{"compound": "Mo5MnRh6", "space_group": "Cmmm", "method": "r2SCAN", "nearest-neighbour spacing d(Mo–Mo) [Å]": 2.68, "shortest Mo–Rh bond length [Å]": 2.70, "shortest Mn–Rh bond length [Å]": 2.72}
{"compound": "Ag5Zn", "space_group": "R-3c", "method": "r2SCAN", "nearest-neighbour spacing d(Ag–Ag) [Å]": 2.85, "shortest Ag–Zn bond length [Å]": 2.87}
{"compound": "RbAgPuBr6", "space_group": "P-31c", "method": "r2SCAN+rVV10", "shortest Pu–Br bond length [Å]": 2.77, "shortest Ag–Br bond length [Å]": 2.85, "shortest Rb–Br bond length [Å]": 3.35}
{"compound": "Ba2RuOsO6", "space_group": "R-3m", "method": "r2SCAN", "shortest Os–O bond length [Å]": 1.95, "shortest Ru–O bond length [Å]": 2.05, "shortest Ba–O bond length [Å]": 2.85}
{"compound": "Y2MnRu3", "space_group": "P63/mmc", "method": "r2SCAN", "nearest-neighbour spacing d(Ru–Ru) [Å]": 2.61, "shortest Mn–Ru bond length [Å]": 2.67, "shortest Y–Ru bond length [Å]": 3.11}
{"compound": "TiAuIn", "space_group": "F-43m", "method": "r2SCAN", "shortest Au–In bond length [Å]": 2.72, "shortest Ti–Au bond length [Å]": 2.72}
{"compound": "NaPb2ICl4", "space_group": "C2/m", "method": "r2SCAN+rVV10", "shortest Na–Cl bond length [Å]": 2.85, "shortest Pb–Cl bond length [Å]": 2.85, "shortest Pb–I bond length [Å]": 3.33}
{"compound": "Ag3ZrS4", "space_group": "P-43m", "method": "r2SCAN+rVV10", "shortest Zr–S bond length [Å]": 2.42, "shortest Ag–S bond length [Å]": 2.56}
{"compound": "Co2Si3", "space_group": "P-4c2", "method": "r2SCAN", "shortest Co–Si bond length [Å]": 2.22}
{"compound": "MnS2", "space_group": "C2/m", "method": "r2SCAN+rVV10", "shortest Mn–S bond length [Å]": 2.33}
{"compound": "TiGeMoO6", "space_group": "P-31c", "method": "r2SCAN+U", "shortest Ge–O bond length [Å]": 1.89, "shortest Ti–O bond length [Å]": 1.96, "shortest Mo–O bond length [Å]": 2.06}
{"compound": "Ni4Pt2Ga", "space_group": "P1", "method": "r2SCAN", "nearest-neighbour spacing d(Ni–Ni) [Å]": 2.46, "shortest Ni–Ga bond length [Å]": 2.51, "shortest Ni–Pt bond length [Å]": 2.51, "shortest Pt–Ga bond length [Å]": 2.53}
{"compound": "YPd7Cu5", "space_group": "Imm2", "method": "r2SCAN", "nearest-neighbour spacing d(Cu–Cu) [Å]": 2.47, "shortest Pd–Cu bond length [Å]": 2.53, "shortest Y–Pd bond length [Å]": 2.98}
{"compound": "YCu5In7", "space_group": "Imm2", "method": "r2SCAN", "shortest Cu–In bond length [Å]": 2.67, "nearest-neighbour spacing d(Cu–Cu) [Å]": 2.69, "shortest Y–In bond length [Å]": 3.13}
{"compound": "Rh6Cu5Sb", "space_group": "Cmmm", "method": "r2SCAN", "shortest Rh–Cu bond length [Å]": 2.53, "shortest Rh–Sb bond length [Å]": 2.60}
{"compound": "Ca3BN2I3", "space_group": "R32", "method": "r2SCAN+rVV10", "shortest B–N bond length [Å]": 1.33, "shortest Ca–N bond length [Å]": 2.32, "shortest Ca–I bond length [Å]": 3.16}
{"compound": "YZrTe4", "space_group": "P2/m", "method": "r2SCAN+rVV10", "shortest Zr–Te bond length [Å]": 2.90, "shortest Y–Te bond length [Å]": 3.03}
{"compound": "Na2Cu2MnS4", "space_group": "C2/m", "method": "r2SCAN", "shortest Cu–S bond length [Å]": 2.28, "shortest Mn–S bond length [Å]": 2.40, "shortest Na–S bond length [Å]": 2.87}
{"compound": "Y13Ag2", "space_group": "P-1", "method": "r2SCAN", "shortest Y–Ag bond length [Å]": 3.03, "nearest-neighbour spacing d(Y–Y) [Å]": 3.29}
{"compound": "Ba4CaMg5", "space_group": "P4/mmm", "method": "r2SCAN", "nearest-neighbour spacing d(Mg–Mg) [Å]": 3.43, "shortest Ca–Mg bond length [Å]": 3.48, "shortest Ba–Mg bond length [Å]": 3.77}
{"compound": "BaYF5", "space_group": "C2/c", "method": "r2SCAN", "shortest Y–F bond length [Å]": 2.13, "shortest Ba–F bond length [Å]": 2.54}
{"compound": "Hf3RhGe3", "space_group": "C2/m", "method": "r2SCAN", "shortest Rh–Ge bond length [Å]": 2.40, "nearest-neighbour spacing d(Ge–Ge) [Å]": 2.45, "shortest Hf–Ge bond length [Å]": 2.72}
{"compound": "AgPt2S4", "space_group": "Fd-3m", "method": "r2SCAN", "shortest Pt–S bond length [Å]": 2.42, "shortest Ag–S bond length [Å]": 2.50}
{"compound": "Cs3CeSc2Te6", "space_group": "C2/m", "method": "r2SCAN+rVV10", "shortest Sc–Te bond length [Å]": 2.98, "shortest Ce–Te bond length [Å]": 3.17, "shortest Cs–Te bond length [Å]": 3.68}